Calculated properties

## Na₃BiZn₂O₆ in C2/m, No. 12
r2SCAN results
net moment: 0.00 μB/atom